Calculated properties

SiO2/4H-SiC (polar faces), Si atom (bonded to 3 C at 1.86 to 1.88 Å and 1 Si at 2.18 Å; bonded to the added Si; 1.4 Å into the 4H-SiC from the interface at the C face (000-1) of 4H-SiC) at Si on C's site (charge 0; 0.4 Å into the 4H-SiC from the interface at the C face (000-1) of 4H-SiC) in a stack by PBEsol ΔSCF on HSE06 geometries (remark: atoms' shifts narrowly missed their lab check; one small model of the interface; the frozen core made Si's shifts 12% too large in test molecules) -> Si 2p XPS peak shift toward higher binding energy relative to the mean line inside defect-free 4H-SiC -0.51 eV, initial-state part of ΔEB(Si 2p) w.r.t. the mean EB of interior sites in 4H-SiC with the defect absent -0.50 eV, final-state contribution to the Si 2p core-level shift relative to the mean line inside defect-free 4H-SiC -0.01 eV